When RbNaCdS2 [I-4m2] is calculated with PET-OMat-S (machine-learned potential) (remark: without LO-TO splitting), the maximum zone-center phonon frequency (no LO-TO splitting) is 277 1/cm.

When TiCr2 [Fd-3m] (+3% biaxial strain in the (001) plane) is calculated with HSE06 hybrid DFT (remark: without LO-TO splitting), the maximum zone-center phonon frequency (no LO-TO splitting) is 390 1/cm.

We ran PET-OMat-S (machine-learned potential) on tetragonal LuRhAu2 [No. 123] (on the lattice of ScRhAu2) (remark: without LO-TO splitting) and found that its maximum zone-center phonon frequency (no LO-TO splitting) is 176 1/cm.

We ran DFT (PBEsol) on orthorhombic ordered In0.2Ga0.8Sb [No. 44] (remark: without LO-TO splitting) and found that its maximum zone-center phonon frequency (no LO-TO splitting) is 216 1/cm.

We ran DFT (PBEsol) on monoclinic Sc6As2PSe3 [No. 12] (+1.2% uniaxial strain along [100]) (remark: without LO-TO splitting) and found that its maximum zone-center phonon frequency (no LO-TO splitting) is 311 1/cm.

When cubic NbMnRuIr [No. 216] (+1% biaxial strain in the (111) plane, other dimensions held) is calculated with DFT (PBEsol) (remark: without LO-TO splitting), the maximum zone-center phonon frequency (no LO-TO splitting) is 225 1/cm.

When InPO2S2 [P1] is calculated with SevenNet-0 (machine-learned potential) (remark: without LO-TO splitting), the maximum zone-center phonon frequency (no LO-TO splitting) is 934 1/cm.

When hexagonal Ag2SbTe [No. 187] is calculated with MACE-MPA-0 (machine-learned potential) (remark: without LO-TO splitting), the maximum zone-center phonon frequency (no LO-TO splitting) is 131 1/cm.

We ran DFT (PBEsol) on hexagonal Cs2AgAuTe2 [No. 187] (remark: without LO-TO splitting) and found that its maximum zone-center phonon frequency (no LO-TO splitting) is 145 1/cm.

We ran r2SCAN meta-GGA on orthorhombic Mo2TiSi3 [No. 38] (-0.75% uniaxial strain along [010]) (remark: without LO-TO splitting) and found that its maximum zone-center phonon frequency (no LO-TO splitting) is 399 1/cm.

We ran BEEF-vdW on cubic NaK2P [No. 225] (remark: without LO-TO splitting) and found that its maximum zone-center phonon frequency (no LO-TO splitting) is 160 1/cm.

We ran MACE-MPA-0 (machine-learned potential) on Li2InGaSe4 [I-4] (on the lattice of Li2InGaS4) (remark: without LO-TO splitting) and found that its maximum zone-center phonon frequency (no LO-TO splitting) is 488 1/cm.